{"compound": "Rb2CuRhCl6", "space_group": "Cc, no. 9", "system": "non-spin-polarized", "method": "HSEsol", "ΔE_f [eV per atom]": -1.4}